Calculated properties

When one Pd atom on free-standing pristine monolayer 1T-HfS2 is calculated with RPBE on r2SCAN+rVV10 geometries (remark: the same calculation in r2SCAN+rVV10 missed its lab check; may not be converged), the energy relative to the free atom (at the transition state for passing through) is 0.23 eV.

We ran DFT (PBEsol) on the band of the Si-Cl stretch of Cl bonded to Si (mixed with the motion of the slab's own bonds; one mode per cell) at the reacting site after the step SiHCl3(g) → SiHCl2* + Cl* (at two bonded surface atoms (bare Si and bare Si)) on otherwise H-covered Si(110) (1.3 nm² cell) (remark: not checked against measurements; the product may have lower forms; rough, from few k-points) and found that its infrared intensity (per cell, summed over both in-plane directions) is 80 km/mol.

We ran transition-state theory on r2SCAN+rVV10 on HfCl4 adsorbed on a full inhibitor layer of butanethiol (bound by BuSH → C4H9* + S* + ½ H2; 2.7 per nm²), less one molecule per cell, on bare W(110) (1.48 nm² cell, gas at 10 Pa) (remark: not checked against measurements; with estimated vibrations) and found that its log10 of the equilibrium fractional coverage by the intact molecule, ignoring reactions (250 °C) is 0.0.

We ran DFT (r2SCAN) on Mg on Si's site in beta-Si3N4 (space group P63/m) (charge 0, Cs symmetry, local vibrational mode: the 5th highest of 6, mostly of atoms other than the defect's Mg, in a phonon gap) and found that its share of the mode's kinetic energy (on an N 1.92 Å from the defect's Mg, the higher in share of 2 such) is 0.48, its share of the mode's kinetic energy (on the defect's Mg) is 0.10, its share of the mode's kinetic energy (on a nearby Si, the higher in share of 2 such) is 0.08, its share of the mode's kinetic energy (on a nearby Si, the lower in share of 2 such) is 0.08 and its share of the mode's kinetic energy (on an N 1.92 Å from the defect's Mg, the lower in share of 2 such) is 0.03.

When a wurtzite Al0.67Sc0.33N(0001) thin-film capacitor with its top and bottom Al(111) electrodes shorted together (8 cation planes thick, ordered alloy with zigzag chains of the rarer cation, fcc Al strained to fit the film, abrupt single-domain model, with 1 N removed and 1 O added for each outermost cation at its top interface, polarized toward the top interface, at the interface that the polarization points away from) is calculated with r2SCAN+rVV10 (remark: not checked against measurements; an electrode reconstructed), the areal density of contacts from the film's N to the electrode's Al is 10.9 per nm², the shortest length of contacts from the film's N to the electrode's Al is 1.94 Å, the mean length of contacts from the film's N to the electrode's Al is 1.97 Å, the areal density of contacts from the film's Sc to the electrode's Al is 14.5 per nm², the shortest length of contacts from the film's Sc to the electrode's Al is 2.92 Å and the mean length of contacts from the film's Sc to the electrode's Al is 3.21 Å.

When the gas-phase dissociative ionization e⁻ + Hf(SiMe3)(OMe)3 → Hf(SiMe3)(OMe)2 + OCH3⁺ (rearranged) + 2 e⁻ is calculated with PBE0-D3(BJ)//ωB97X-D3(BJ) (remark: not checked against measurements), the thermochemical threshold energy at 0 K is 12.67 eV.

We ran RPBE//rev-vdW-DF2 on the reaction Mo(N(CH3)2)4(NH3)* → Mo(HN(CH3)2)(N(CH3)2)3(NH2)* on Mo/N-terminated β-Mo2N(001) (remark: this method puts whole depositions too far uphill) and found that its reaction energy (each species adsorbed separately) is -1.07 eV.

We ran HISS on O_i in a-In-Ga-O (In:Ga = 1:5) (at a site where it rests at charge 0 as a peroxide ion, with O bonded to Ga at 1.85 Å, Ga at 2.34 Å, and O bonded to Ga at 1.96 Å, In at 2.18 Å) (remark: a learned potential made the glass; not checked against measurements, and a related check on crystals missed; one site in one model; includes a lasting rearrangement of the glass) and found that its transition level below conduction band (0/-2) is 1.97 eV and its transition level above valence band (0/-2) is 2.30 eV.

When Σ3 (111)[1-10] symmetric tilt grain boundary of CsCl-structured RuAl with substitutional Si on Al sites (6.49 solute atoms per nm²) is calculated with r2SCAN + Landauer transport (remark: this method missed its lab check on pure metals' clean boundaries; the solute hardly binds there; the solute's site lies off the boundary plane; may not be converged), the specific resistance added to the clean boundary's is 0.030 fΩ m², the specific resistance is 1.53 fΩ m², the mean electron reflection probability is 68.0 % and the Landauer conductance per area is 0.4436 ×10¹⁵ S/m².

When butylamine adsorbed on amorphous SiO2 surface bearing 4.1 OH groups per nm² (1.45 nm² cell) is calculated with transition-state theory on optB88-vdW//r2SCAN+rVV10 (remark: not checked against measurements; one patch of a glass that a learned potential made; the slab has a lower form), the Arrhenius activation energy of molecular desorption (250 °C) is 1.44 eV, the log10 of the rate constant of molecular desorption in s⁻¹ (150 °C) is 1.1, the log10 of the rate constant of molecular desorption in s⁻¹ (250 °C) is 4.4, the log10 of the rate constant of molecular desorption in s⁻¹ (350 °C) is 6.6 and the log10 of the rate constant of molecular desorption in s⁻¹ (450 °C) is 8.2.

We ran HSE06 on r2SCAN+rVV10 geometries on Cr-doped layered hexagonal AlN (25% of cation sites, layers held flat) (stress-free, one quasi-random Al36Cr12N48 cell) (remark: not checked against measurements; a structure has almost no gap, so the k-mesh may be too coarse; an electronic state is unsure) and found that its energy relative to the wurtzite phase is 31.5 meV per formula unit.

When Fe on Cd's site in zinc-blende CdS (space group F-43m) is calculated with DD-RSH-CAM (remark: this method missed its lab check on levels), the emission width at 300 K (electron capture at charge +1) is 0.38 eV.

We ran PBEsol (partly with r2SCAN force constants) + T-matrix and Boltzmann transport on Ba on Al's site in wurtzite AlN (space group P63mc) (charge -1, no free-carrier scattering, 1e20 defects/cm³, averaged over directions) (remark: the same calculation in r2SCAN missed its lab check on dopants that give free carriers; the defect's scattering is probably a little low; from a small supercell, whose images affect the defect strongly) and found that its lattice thermal conductivity at 200 K is 113 W/(m K), its lattice thermal conductivity at 400 K is 77.6 W/(m K) and its lattice thermal conductivity at 600 K is 59.3 W/(m K).

When zb-GaN:Zn,Nb with Zn on 33.3% and Nb on 16.7% of cation sites (stress-free, one quasi-random Ga24Zn16Nb8N48 cell) is calculated with DFT (PBEsol) (remark: not checked against measurements), the lattice constant a is 4.578 Å.

When the product complex of the gas-phase reaction CoCp(CO)2 + C6H5OH → Co(OC6H5)(CO)2 + CpH (singlet; second reactant: a molecular model of a phenolic hydroxyl; surface modeled: an oxidised carbon mask, or a resist) is calculated with ωB97X-D3(BJ), the entropy at 298 K and 1 bar relative to the separated reactants is -183.9 J/(mol K) and the total Hirshfeld charge on the first reactant's atoms is 0.35 e.

We ran LC-ωPBE-D3(BJ)/SMD//B3LYP-D4 with no outer waters on the aqueous conversion of [Ni(NO3)2(H2O)4] (octahedral, triplet, ligand bound by 2 O) to [Ni(NO3)2(H2O)3] (octahedral, triplet, ligand bound by 3 O) (balanced by liquid water; ligand, in any protonation state: nitrate) (remark: not checked against measurements) and found that its standard Gibbs energy change at 25 °C is 0.0 kJ/mol.

We ran PBEsol ΔSCF on r2SCAN+rVV10 geometries on a P atom (in F4P; bonded to 4 F, and to O of the surface) of reacted PF5 (split into F4HOP (with OH from the slab, with no bond to the surface) and F (on Al)) on hydroxylated α-Al2O3(0001) surface with 15.3 bridging OH groups per nm² (coverage 0.73 per nm²) (remark: its lab check passed, but had no case like this; other products may be lower) and found that its core-level P 2p3/2 binding energy (from the vacuum level of the adsorbate-free surface, calibrated to one measured line) is 140.80 eV.

When the Ni adatom on the Si-terminated NiSi(011) surface (MnP structure) (ideal cut, lowest-energy termination) is calculated with DFT (r2SCAN) (remark: not checked against measurements; uses lower magnetic states in which it wasn't relaxed), the effective formation energy (against the bulk, stoichiometric crystal at 300 °C) is 1.13 eV.

When w-Al0.67Sc0.33N:(Zn,O) with Zn substituting 4.17% of cations and O substituting 4.17% of anions (stress-free, one quasi-random Al30Sc16Zn2N46O2 cell) is calculated with r2SCAN+rVV10, the effective coordination number of Al is 4.0, the mean bond length of Al is 1.904 Å, the effective coordination number of Sc is 4.0, the mean bond length of Sc is 2.073 Å, the effective coordination number of Zn is 3.9 and the mean bond length of Zn is 2.043 Å.

When the reaction IrF* → Ir* + F* on Ir(211) precovered with 7.3 CO per nm² (1.09 nm² cell) is calculated with RPBE//rev-vdW-DF2 (remark: this method puts whole depositions too far uphill; the layer rearranges into a higher form than its reference, and a lower one may exist; the layer rearranges into a lower form than its reference; the layer has a lower arrangement that the search missed), the reaction energy (each species adsorbed separately) is 0.65 eV.

When an Al atom (bonded to 3 O at 1.72 to 1.77 Å and 1 F at 1.84 Å; bonded to the added F; 0.4 Å into the amorphous InGaZn4O7 from the interface) at an O vacancy with added 2 F (charge 0; 0.9 Å into the amorphous Al2O3 from the interface) in a stack of a-Al2O3/a-InGaZn4O7 stack is calculated with HSE06 ΔSCF (remark: atoms' shifts narrowly missed their lab check; one small model of the interface; the frozen core made Al's shifts 12% off in test molecules), the core-level Al 2p binding-energy shift (relative to the same atom without the defect) is 0.82 eV.

We ran CCSD(T)//ωB97X-D3(BJ) on the gas-phase dissociative ionization e⁻ + SiH2(nBu) → SiH2⁺ + nBu + 2 e⁻ (remark: not checked against measurements) and found that its thermochemical threshold energy at 0 K is 11.70 eV.

We ran HSE06 on r2SCAN geometries on an In atom (bonded to 6 O; to 5 O without the defect; 2.76 Å from the defect) at interstitial H (charge -1; as a hydroxyl; nearest metals Ga at 2.5 Å, Ga at 2.6 Å, In at 2.7 Å, In at 2.7 Å and In at 2.8 Å) in a-In–Ga–Zn–O with cation ratio In:Ga:Zn = 2:1:1 (remark: such values missed their lab check, which had only other elements; a learned potential made the glass; metals trap two of the electrons, and in HSE06 such forms are almost never as stable as charge +1; includes a lasting rearrangement of the glass) and found that its quadrupole coupling C_Q of ¹¹⁵In is 243 MHz.

When nickel monoaluminide (space group #221) (in uniaxial strain normal to (111), lateral lattice held) is calculated with DFT (PBEsol), the true tensile stress (at 1.2% tensile strain) is 3.87 GPa, the true tensile stress (at 3% tensile strain) is 8.84 GPa, the true tensile stress (at 6% tensile strain) is 15.5 GPa, the true tensile stress (at 9% tensile strain) is 20.2 GPa and the true tensile stress (at 12% tensile strain) is 23.6 GPa.